compound	symmetry	method	remark	electronic DOS in a window of about ±0.2 eV centered on the Fermi energy [states/eV per atom]
AgPdAu6	I4/mmm	r2SCAN	doubtful	0.311